At the ωB97M-V//ωB97X-D3(BJ) level, the gas-phase dissociative ionization e⁻ + Ni(EtCp)F → NiF + EtCp⁺ + 2 e⁻ (remark: not checked against measurements; a ground state's spin is unsure) shows a thermochemical threshold energy at 0 K of 11.43 eV.

At the ωB97M-V/SMD//B3LYP-D4 with 12 explicit outer waters level, the aqueous equilibrium [LaF5(H2O)]²⁻ + F⁻ ⇌ [LaF6(H2O)]³⁻ (remark: this method missed its lab check; the method's mean absolute error on like measurements is 1.8 log units) shows a log10 of the binding constant at 25 °C of -2.3 and a standard Gibbs energy of reaction at 25 °C of 13.2 kJ/mol.

According to r2SCAN+rVV10, HF-adsorbed InP(110) (surface density 4.1 HF nm⁻², no preadsorbed species) (surface unit cell of 1.47 nm²) (remark: a rebuilt layer, which a real surface needn't reach; from a provisional projection) has a mean ICOHP of the intact back bonds to In before the modification (surface P bonded to 1 H of the added atoms) of -4.86 eV and a mean ICOHP of the intact back bonds to In after the modification (surface P bonded to 1 H of the added atoms) of -4.45 eV.

At the DFT-LDA level, In-doped wurtzite AlN with In on 33.3% of cation sites (zero external stress, random alloy modelled by one Al32In16N48 SQS) (remark: the same calculation in r2SCAN+rVV10 missed its lab check) shows an optical permittivity perpendicular to c of 5.33 and an optical permittivity along c of 5.58.

At the PBEsol + dilute-defect thermodynamics level, a missing Si atom (v_Si) in CoSi (space group P2_13, #198) (remark: not checked against measurements; it's magnetic in only some functionals) shows an effective formation energy at low temperature (stoichiometric crystal) of 1.82 eV.

At the PBE0-D3(BJ)/SMD//B3LYP-D4 with no outer waters level, the substitution of NH3 for H2O in aqueous [Ni(NH3)3(H2O)3]²⁺ to form [Ni(NH3)4(H2O)2]²⁺ (remark: the same calculation in ωB97M-V/SMD missed its lab check; the method's mean absolute error on like measurements is 8.8 log units) shows a log10 of the binding constant at 25 °C of 4.4.

At the detailed balance with unit sticking on r2SCAN+rVV10//rev-vdW-DF2 level, MoF4 adsorbed on the Si-terminated (10-11) surface of hexagonal MoSi2 (remark: the same calculation in rev-vdW-DF2 missed its lab check on binding energies; the surface itself rearranges) shows a log10 of the desorption rate constant in s⁻¹ (200 °C) of -9.6, a log10 of the desorption rate constant in s⁻¹ (300 °C) of -4.5 and a log10 of the desorption rate constant in s⁻¹ (400 °C) of -1.0.

According to r2SCAN+rVV10, wurtzite-phase GaN in which 4.17% vacancies on the cation sublattice are compensated by 4.17% vacancies on the nitrogen sublattice (no applied stress or strain, modeled with a Ga46N46 cell) has an effective coordination number of Ga of 3.8, a mean bond length of Ga of 1.934 Å, an effective coordination number of N of 3.8 and a mean bond length of N of 1.934 Å.